DFT results

| Compound | System | Method | Remark | Forward activation barrier from the adsorbed reactant [eV] |
|---|---|---|---|---|
| reaction AlH3(N(CH3)3)* → AlH3* + N(CH3)3* on Al-terminated Al3Ti(110) precovered with 15.0 F per nm² | 1.4 nm² cell | RPBE//rev-vdW-DF2 | the surface itself rearranges; the layer rearranges into a lower form than its reference; an adsorbed state may be short-lived; it may split as it lands; counts from the reactant's rearranged layer; may include a further rebuilding of the surface | 1.58 |